- amorphous InGaZnO4 of low density (5.24 g/cm³), O atom (bonded to 2 Ga and 1 Zn; 2.51 Å from the defect) at interstitial H (charge -1; as a hydroxyl; nearest metals Ga at 2.5 Å, Ga at 2.7 Å, In at 2.7 Å, Ga at 3.3 Å and Zn at 3.3 Å): DFT (r2SCAN) (remark: such values missed their lab check; a learned potential made the glass; metals trap two of the electrons, and in HSE06 such forms are almost never as stable as charge +1; includes a lasting rearrangement of the glass) ¹⁷O quadrupole coupling constant (C_Q) 6.39 MHz, asymmetry ηQ of the quadrupole coupling tensor 0.07